tetragonal Ga3Cu4La2Ge (space group P-4m2, No. 115); r²SCAN; mean net atomic charge of La from Bader analysis: 1.53 e; mean net atomic charge of Cu from Bader analysis: -0.46 e; mean net atomic charge of Ga from Bader analysis: -0.25 e; mean net atomic charge of Ge from Bader analysis: -0.48 e
TaNb2Si6 (space group C222); r²SCAN; mean net atomic charge of Ta from Bader analysis: 0.95 e; mean net atomic charge of Nb from Bader analysis: 0.90 e; mean net atomic charge of Si from Bader analysis: -0.46 e
tetragonal RuFeV2 (space group P4/mmm, No. 123); r²SCAN; mean net atomic charge of V from Bader analysis: 0.94 e; mean net atomic charge of Fe from Bader analysis: -0.69 e; mean net atomic charge of Ru from Bader analysis: -1.20 e
Cu2CoSiO5 (space group C2/m); r2SCAN+U; mean net atomic charge of Cu from Bader analysis: 1.20 e; mean net atomic charge of Co from Bader analysis: 1.42 e; mean net atomic charge of Si from Bader analysis: 3.30 e; mean net atomic charge of O from Bader analysis: -1.42 e
orthorhombic Zn2Ir2Mo (space group Cmmm, No. 65); r²SCAN; mean net atomic charge of Mo from Bader analysis: 0.98 e; mean net atomic charge of Ir from Bader analysis: -0.79 e; mean net atomic charge of Zn from Bader analysis: 0.30 e
monoclinic Sr2Ba3Si2N6 (space group C2/c, No. 15); r²SCAN; mean net atomic charge of Ba from Bader analysis: 1.38 e; mean net atomic charge of Sr from Bader analysis: 1.45 e; mean net atomic charge of Si from Bader analysis: 3.06 e; mean net atomic charge of N from Bader analysis: -2.19 e
triclinic SnK4SiS6 (space group P1, No. 1); r2SCAN+rVV10; mean net atomic charge of K from Bader analysis: 0.83 e; mean net atomic charge of Sn from Bader analysis: 1.55 e; mean net atomic charge of Si from Bader analysis: 2.66 e; mean net atomic charge of S from Bader analysis: -1.26 e
YCoSiN (space group P4/nmm); r²SCAN; mean net atomic charge of Y from Bader analysis: 1.96 e; mean net atomic charge of Co from Bader analysis: -0.75 e; mean net atomic charge of Si from Bader analysis: 0.95 e; mean net atomic charge of N from Bader analysis: -2.16 e
orthorhombic FeCu2Se4 (space group Imma, No. 74); r²SCAN; mean net atomic charge of Cu from Bader analysis: 0.52 e; mean net atomic charge of Fe from Bader analysis: 1.02 e; mean net atomic charge of Se from Bader analysis: -0.51 e
C14H16N2O5S (space group P-1); r2SCAN+rVV10; mean net atomic charge of C from Bader analysis: 0.45 e; mean net atomic charge of H from Bader analysis: 0.14 e; mean net atomic charge of O from Bader analysis: -1.21 e; mean net atomic charge of N from Bader analysis: -1.32 e; mean net atomic charge of S from Bader analysis: 0.15 e
monoclinic CrDyPrN4 (space group P2_1/m, No. 11); r²SCAN; mean net atomic charge of Pr from Bader analysis: 2.06 e; mean net atomic charge of Dy from Bader analysis: 1.99 e; mean net atomic charge of Cr from Bader analysis: 1.73 e; mean net atomic charge of N from Bader analysis: -1.44 e
AgAl6 (space group P-1); r²SCAN; mean net atomic charge of Ag from Bader analysis: -1.11 e; mean net atomic charge of Al from Bader analysis: 0.18 e
trigonal Ga2YbH2 (space group P-3m1, No. 164); r²SCAN; mean net atomic charge of Yb from Bader analysis: 1.49 e; mean net atomic charge of Ga from Bader analysis: -0.20 e; mean net atomic charge of H from Bader analysis: -0.55 e
hexagonal GaRh2Th (space group P6_3/mmc, No. 194); r²SCAN; mean net atomic charge of Th from Bader analysis: 1.75 e; mean net atomic charge of Rh from Bader analysis: -0.98 e; mean net atomic charge of Ga from Bader analysis: 0.21 e
triclinic AuI7 (space group P-1, No. 2); r2SCAN+rVV10; mean net atomic charge of Au from Bader analysis: 0.13 e; mean net atomic charge of I from Bader analysis: -0.02 e
orthorhombic BiBa4SbO (space group Cmcm, No. 63); r2SCAN+rVV10; mean net atomic charge of Ba from Bader analysis: 1.31 e; mean net atomic charge of Bi from Bader analysis: -1.86 e; mean net atomic charge of Sb from Bader analysis: -1.91 e; mean net atomic charge of O from Bader analysis: -1.48 e
La2InAl2 (space group P4/mbm); r²SCAN; mean net atomic charge of La from Bader analysis: 1.19 e; mean net atomic charge of In from Bader analysis: -1.02 e; mean net atomic charge of Al from Bader analysis: -0.68 e
orthorhombic TlH2PO3 (space group Pna2_1, No. 33); r²SCAN; mean net atomic charge of Tl from Bader analysis: 0.82 e; mean net atomic charge of H from Bader analysis: 0.03 e; mean net atomic charge of P from Bader analysis: 3.65 e; mean net atomic charge of O from Bader analysis: -1.51 e
hexagonal ordered Mg1.5Cd1.5Rh (space group P-62m, No. 189); r²SCAN; mean net atomic charge of Mg from Bader analysis: 1.56 e; mean net atomic charge of Rh from Bader analysis: -1.84 e; mean net atomic charge of Cd from Bader analysis: -0.33 e
hexagonal Fe12Ce2P7 (space group P-6, No. 174); r²SCAN; mean net atomic charge of Ce from Bader analysis: 1.47 e; mean net atomic charge of Fe from Bader analysis: 0.29 e; mean net atomic charge of P from Bader analysis: -0.92 e
Ni5Pt3 (space group P4/mmm); r²SCAN; mean net atomic charge of Ni from Bader analysis: 0.25 e; mean net atomic charge of Pt from Bader analysis: -0.42 e
orthorhombic InZn5Ag7 (space group Imm2, No. 44); r²SCAN; mean net atomic charge of Ag from Bader analysis: -0.18 e; mean net atomic charge of Zn from Bader analysis: 0.18 e; mean net atomic charge of In from Bader analysis: 0.37 e
cubic Rh2GaSe4 (space group Fd-3m, No. 227); r²SCAN; mean net atomic charge of Ga from Bader analysis: 0.80 e; mean net atomic charge of Rh from Bader analysis: 0.35 e; mean net atomic charge of Se from Bader analysis: -0.37 e
tetragonal Sn4AuIr (space group P4/mmm, No. 123); r²SCAN; mean net atomic charge of Ir from Bader analysis: -1.31 e; mean net atomic charge of Au from Bader analysis: -1.05 e; mean net atomic charge of Sn from Bader analysis: 0.59 e
orthorhombic Cu2PtSc6 (space group Immm, No. 71); r²SCAN; mean net atomic charge of Sc from Bader analysis: 1.15 e; mean net atomic charge of Pt from Bader analysis: -3.23 e; mean net atomic charge of Cu from Bader analysis: -1.83 e
Sn(AsO4)(OH) (space group P-1); r²SCAN; mean net atomic charge of Sn from Bader analysis: 2.69 e; mean net atomic charge of H from Bader analysis: 0.64 e; mean net atomic charge of As from Bader analysis: 2.89 e; mean net atomic charge of O from Bader analysis: -1.25 e
orthorhombic BiCdCaSrAs (space group Cmc2_1, No. 36); r2SCAN+rVV10; mean net atomic charge of Sr from Bader analysis: 1.42 e; mean net atomic charge of Ca from Bader analysis: 1.39 e; mean net atomic charge of Cd from Bader analysis: 0.12 e; mean net atomic charge of Bi from Bader analysis: -1.32 e; mean net atomic charge of As from Bader analysis: -1.61 e
tetragonal ZnPt3Ni12 (space group P4/mmm, No. 123); r²SCAN; mean net atomic charge of Ni from Bader analysis: 0.15 e; mean net atomic charge of Pt from Bader analysis: -0.68 e; mean net atomic charge of Zn from Bader analysis: 0.30 e
monoclinic La4C2N5 (space group C2/m, No. 12); r²SCAN; mean net atomic charge of La from Bader analysis: 1.73 e; mean net atomic charge of C from Bader analysis: 0.50 e; mean net atomic charge of N from Bader analysis: -1.59 e
hexagonal Sn2GaPd6 (space group P-62m, No. 189); r²SCAN; mean net atomic charge of Pd from Bader analysis: -0.34 e; mean net atomic charge of Ga from Bader analysis: 0.63 e; mean net atomic charge of Sn from Bader analysis: 0.72 e
tetragonal Cu4CaP3 (space group P4/mmm, No. 123); r²SCAN; mean net atomic charge of Ca from Bader analysis: 1.40 e; mean net atomic charge of Cu from Bader analysis: 0.26 e; mean net atomic charge of P from Bader analysis: -0.81 e
monoclinic SnK2Cl6 (space group P2_1/c, No. 14); r2SCAN+rVV10; mean net atomic charge of K from Bader analysis: 0.88 e; mean net atomic charge of Sn from Bader analysis: 2.13 e; mean net atomic charge of Cl from Bader analysis: -0.65 e